First-principles data

initially bare amorphous HfO2 surface modified by 0.8 added HBr per nm², recoil ejection of OH from the surface, one run with OH recoiling as a unit at an initial 8.44 eV along the outward normal, bound to the surface by 2 O–Hf bonds, its O starting 1.17 Å below the uppermost atom, 1.19 nm² supercell at 0 K / r2SCAN molecular dynamics (remark: a learned potential made the glass) / E_k of OH normal to the surface (t = 5.62 fs): 7.38 eV / E_k of OH normal to the surface (t = 11.84 fs): 5.54 eV / E_k of OH normal to the surface (t = 17.74 fs): 4.12 eV / E_k of OH normal to the surface (t = 25.74 fs): 2.83 eV / E_k of OH normal to the surface (t = 36.02 fs): 1.81 eV / E_k of OH normal to the surface (t = 47.8 fs): 1.24 eV